Calculated properties

| Formula | Space group | Case | Method | Remark | Shortest bond length of Ar at the dislocation core in the 0 charge state [Å] | Loewdin partial charge of the argon atom at the dislocation core, for overall defect charge 0 [e] | Distance r from the core center, most stable site, charge state 0 [Å] | Excess Voronoi volume, in the undecorated dislocation core, of the lowest-energy site for defect charge 0 [%] |
|---|---|---|---|---|---|---|---|---|
| Si (silicon) | No. 227 | interstitial Ar at the Lomer edge dislocation, Burgers vector 1/2⟨110⟩, line along ⟨110⟩, glide plane (001), core structure: 5/7 ring, one defect per 15.4 Å of line | r2SCAN | the crystal between the cell's cores is strongly sheared | 2.84 | 0.20 | 0.4 | 8.1 |